Computed values

TaTi2Al4 (I4/mmm, tetragonal) by r2SCAN -> DOS within ~0.2 eV of EF 0.526 states/eV per atom
Y6WO12 (R-3, rhombohedral), under biaxial strain of -1.5% in the (11-20) plane by mBJ -> calculated VBM–CBM gap 3.9 eV